DFT results

Calculations on the nickel germanide Ni$_8$Ge in I4/mmm, #139 with r2SCAN meta-GGA yield a density of states N(E) averaged over approximately E$_F$ ± 0.2 eV of 0.979 states/eV per atom, a near-E$_F$ spin polarization of -58.66 % and a highest spin moment of any atom of 0.563 μB.
Calculations on Mg$_2$AlSbN$_4$ in Pmn2$_1$, #31 (uniaxial [001] strain of +1.5%, laterally clamped) with HSE06 hybrid DFT yield an electron effective mass of 0.25 m0.